First-principles data

formula	system	method	Bader charge on Si in the ground state [e]	q<sub>Bader</sub>(Si) with the core hole (hole charge included) [e]	increase in the adsorbate's Bader electron population with the core hole (an overestimate of the charge transfer)
β-Si<sub>3</sub>N<sub>4</sub>(0001) (6.0 NH<sub>2</sub>/nm², 6.0 NH/nm²)	Si atom (bonded to 4 F, and to N of the surface) of intact adsorbed SiF4, at a coverage of 0.67/nm²	r2SCAN on r2SCAN+rVV10 geometries	3.25	3.46	0.32